r²SCAN ΔSCF on HSE06 geometries gives an O atom (bonded to 1 H at 0.97 Å and 2 Ga at 1.95 Å; bonded to the added H; 4.1 Å into the amorphous InGaZnO4 from the interface) at N on O's site with added H (charge +4; spin moment 2 μB; 2.6 Å into the amorphous InGaZnO4 from the interface) in a stack of amorphous SiO2 on amorphous InGaZnO4 (model 2) (remark: atoms' shifts narrowly missed their lab check; one small model of the interface; the mean of any spin-split line; includes a wider rearrangement of the stack) an O 1s binding energy shift with respect to the same atom without the defect of 2.66 eV.